Crystal & Symmetry & Theory & Result \\
\hline
beta-tin Ge & I41/amd & DFT (LDA) & electronic density of states near the Fermi level (within about 0.4 eV) 0.419 states/eV per atom; highest Gamma-point phonon wavenumber of the calculated cell 210.0 cm⁻¹ \\
LaIn2BiTeS3 & Pm & PET-OMat-S (machine-learned potential) & B_0 26 GPa \\
intermetallic LaYMgAl & Imm2 & DFT (r2SCAN) & V/N 27.1 Å3/atom \\
intermetallic CaAu2Al & P6_3/mmc & PET-OMat-S (machine-learned potential) & ΔE_f -0.67 eV per atom \\